First-principles data

Task: estimate the r2SCAN result for an extra Mn atom in amorphous fluorosilicate glass (SiOF) with 7% F (charge state q = +1, lowest-energy site per supercell, averaged over supercells) (remark: the glass is a bond-switching model).
Answer: net Bader charge of Mn 0.97 e and total magnetisation 6 Bohr magnetons